Computed values

MgZnO2 (space group R-3m), (10-10) surface, 5.2 Å film by rev-vdW-DF2 => ionization potential (IP) 4.24 eV